Calculated properties

Crystal & Symmetry & System & Method & Remark & Result \\
\hline
tetragonal (P42/nmc) Hf0.5Zr0.5O2 with La on 6.25% of the cation sites, Si on 3.12% of the cation sites and compensating vacancies on 1.56% of the O sites & - & stress-free, one quasi-random Zr15Hf14La2SiO63 cell & r2SCAN meta-GGA & the same calculation in r2SCAN+rVV10 missed its lab check & energy difference from the polar Pca2_1 phase, E − E(Pca2_1) -16.7 meV per formula unit \\
a-In–Ga–Zn–O with cation ratio In:Ga:Zn = 3:1:2 & - & O atom (bonded to 1 In and 2 Zn at 1.88 to 2.04 Å), quenched sample no. 5, free of defects & r2SCAN meta-GGA & such values missed their lab check; a learned potential made the glass & ¹⁷O C_Q 4.01 MHz; quadrupolar asymmetry 0.52 \\
the aqueous cleavage of the Si-O bond of Si(OH)2F-OH by HF & - & 3 further explicit waters, etchant at 1 mol/L, associative path & ωB97M-V/SMD//B3LYP-D4 & this method missed its lab check & ΔG‡ component at 25 °C from the electronic energy in vacuum 3.7 kJ/mol; ΔΔG‡_solv (continuum model, 25 °C) -22.5 kJ/mol; zero-point energy contribution to the Gibbs free energy of activation at 25 °C 7.6 kJ/mol; thermal enthalpy contribution to the Gibbs free energy of activation at 25 °C -2.0 kJ/mol; entropic component of the activation free energy (−TΔS, 25 °C) 52.8 kJ/mol \\
TiSi & Pnma & (110) surface, outer planes as cut: Si/Ti/Ti/Si at depths of 0.0/0.4/0.9/1.3 Å, axes: 6.5 × 3.6 × 5.0 Å & RPBE//rev-vdW-DF2 & not checked against measurements & E_surf 1.6 J/m² \\
decomposition of adsorbed SiH₂N(C(CH₃)(NCH₃))(CH₃) to adsorbed SiHN(C(CH₃)(NCH₃))(CH₃) and adsorbed H over Co(0001) & - & - & harmonic transition-state theory on RPBE//rev-vdW-DF2 & - & log10 kf(200 °C) in s⁻¹ 7.3; log10 kf(300 °C) in s⁻¹ 8.2; log10 kf(400 °C) in s⁻¹ 8.9; log10 of the reverse rate constant in s⁻¹ at 300 °C, per site at unit coverages 6.8 \\
amorphous InZnO_x (In/Zn = 1/3) & - & O atom (bonded to 1 In and 3 Zn; to 1 In and 4 Zn without the defect; 3.70 Å from the defect) at an O vacancy (charge +2; the missing O was bonded to 2 In and 2 Zn; nearest metals In at 2.2 Å, Zn at 2.5 Å, Zn at 2.5 Å, In at 2.7 Å and In at 3.2 Å) & LAK on r2SCAN geometries & such values missed their lab check; a learned potential made the glass & ¹⁷O C_Q -1.62 MHz \\
a single Cu adatom on one layer of pseudomorphic Ni on Cu(111) & - & - & DFT (PBEsol) & the same calculation in r2SCAN+rVV10 missed its lab check on metal adatoms; the added element's arrangement is assumed & adsorption energy referenced to the isolated gas-phase atom (negative if bound) -3.402 eV \\
loss of one H atom from adsorbed HN(CH₃)₂ to the Rh(111) surface, leaving N(CH₃)₂* and H* & - & - & rev-vdW-DF2 & this method missed its lab check & forward barrier Ea,fwd, referenced to the adsorbed reactant 1.21 eV; Ea,app (from the gas-phase reactant) -0.19 eV \\
alpha-SnO & P4/nmm & Co on Sn's site, in the growth that favours it most, with chemical potentials relative to the elements of 0 eV for Co and 0 eV for Sn & r2SCAN+rVV10 with HSE06 band edges & an unsure finite-size correction; not checked against measurements & formation energy (charge 0, Fermi level at VBM) 1.30 eV; formation energy (charge -1, Fermi level at VBM) 2.09 eV; formation energy for EF in the middle of the band gap 1.30 eV \\
Bi substitutional at the Sn site of freestanding single-layer 1T-SnS₂ & - & - & r2SCAN+rVV10 + spin-orbit coupling & such values missed their lab check & (1+/2+) level relative to the valence band maximum -0.87 eV; (1+/2+) level's depth below the conduction band minimum 2.83 eV; defect level ε(+2/+1) with respect to the vacuum level -7.98 eV; (0/1+) level relative to the valence band maximum 0.28 eV; (0/1+) level's depth below the conduction band minimum 1.68 eV; defect level ε(+1/0) with respect to the vacuum level -6.83 eV \\
gaseous HCS⁻ & - & singlet, anion of: thioformyl radical & B2GP-PLYP-D3(BJ)//ωB97X-D3(BJ) & - & S–T gap E_triplet − E_singlet (without ZPVE) 0.39 eV \\
the gas-phase insertion InCl3 + SiCl2 → In(SiCl3)Cl2 & - & - & PW6B95-D3(BJ)//ωB97X-D3(BJ) & - & ΔH of reaction at 298 K -163.3 kJ/mol \\
a-SiBCN containing 8 at.% H (Si₂₈B₂₄N₅₄C₈H₁₀ cell) & - & reaction B-N + H2 → B-H + H-N of one molecule with one B-N bond, at one 1.44 Å bond picked for a low product, with the attacked B bonded to 2 N and 1 C, and the leaving N to 1 H and 2 B at angles of 104° and 114° to the bond & rev-vdW-DF2 on r2SCAN+rVV10 geometries & the same calculation in r2SCAN+rVV10 missed its lab check on reaction energies; the glass is a bond-switching model; this glass's gap and easiest reactions may be those of defects & reaction energy ΔE referenced to the isolated molecule and the bare glass, negative if favorable -1.42 eV \\
low quartz (SiO₂) & - & complex of an interstitial fluorine atom and carbon incorporated on the oxygen sublattice, charge 0, spin 1/2, about C1 symmetry, nucleus: Si with 3 O at 1.61 Å and 1 C at 1.82 Å, 1.82 Å from the atom with the most spin, mean of 2 alike & DD-PBE0 on HSE06 geometries & - & integrated spin magnetization in the atom's Voronoi volume 0.018 electrons \\
reaction HCOOH* + Cl* → HCOO* + HCl* on the Mo(110) surface & - & - & harmonic transition-state theory on RPBE//rev-vdW-DF2 & - & log10(kf/s⁻¹) at 200 °C, per site at unit coverages 0.0; log10(kf/s⁻¹) at 300 °C, per site at unit coverages 2.3; log10(kf/s⁻¹) at 400 °C, per site at unit coverages 4.0; log10 of the reverse rate constant in s⁻¹ at 300 °C, per site at unit coverages 10.3 \\
HF attack on a TiF₃-OTi(OH)₃ cluster representing TiO₂ with Ti–O bond rupture in aqueous medium & - & 3 additional explicit water molecules, 1 M etchant, pathway in which the metal first binds the incoming group & ωB97M-V/SMD//B3LYP-D4 & this method missed its lab check; no saddle was found, so a constrained structure stands in for it; includes the metal's uptake of water; the metal may hold too few waters; forms with a further bridge, which can be much lower, were left out & electronic energy ΔE of the second TS (rupture of the Ti–O bond) measured from the separated reactants -89.1 kJ/mol \\